Calculated properties

Q: What does r²SCAN give for the (100) surface of SnGeSi4 in I-4m2 (8.0 Å film, hydrogen-capped)?
A: The surface energy referenced to the bulk and molecular H$_{2}$ is 0.188 J/m^2.

Q: What does mBEEF give for a neutral Ba vacancy (12-fold site) in Ba2SrMg in P4mm (32-atom cell, from the pure elements)?
A: The formation energy E$_{f}$ is 0.8 eV.

Q: What does r²SCAN+rVV10 give for SrPbZn2O2S2 in P3m1?
A: The average volume per atom is 19 Å3/atom.

Task: estimate the HSE06 result for a neutral As vacancy (VAs) in a sheet of Sb$_{2}$AsS$_{2}$ (30-atom cell) (remark: doubtful).
Answer: work function Φ 4.1 eV

Task: estimate the HSE12 result for Ga substituting for Zn (GaZn) in Y$_{2}$CuZnAs$_{2}$O$_{2}$ in No. 115 (1 in 4).
Answer: electronic DOS in a window of about ±0.4 eV centered on the Fermi energy 0.128 states/eV per atom

Task: estimate the r²SCAN result for TiCoPdGa in No. 216.
Answer: lattice parameter a 6.053 angstrom

Task: estimate the LDA result for In$_{2}$TeS$_{4}$ in No. 87.
Answer: calculated band gap 1.4 eV

Q: What does r²SCAN give for Os substituting for Fe (OsFe) in SrRuFeO$_{6}$ in No. 149 (1 in 6)?
A: The largest atomic spin magnetic moment is 2.439 Bohr magnetons.

Task: estimate the MACE-MPA-0 (machine-learned potential) result for Co$_{3}$Ni$_{3}$Cu in No. 176.
Answer: average volume per atom 11 Å3/atom

Q: What does HSE06 give for Si substituting for Al (SiAl) (3-fold site) in RhAl$_{3}$ in No. 194 (1 in 24)?
A: The electronic DOS in a window of about ±0.4 eV centered on the Fermi energy is 0.193 states/eV per atom.

Task: estimate the HSE06 result for the (11-20) surface of MgCd3S2Se2 in R3m (4.2 Å film).
Answer: ionization potential 6.6 eV

Task: estimate the LDA result for a neutral In vacancy (VIn) (site 5 of 7) in In$_{7}$GaSe$_{6}$S$_{2}$ in No. 1 (32-atom cell, from the pure elements) (remark: doubtful: it includes the strain energy of another functional's geometry).
Answer: formation energy E$_{f}$ 2.3 eV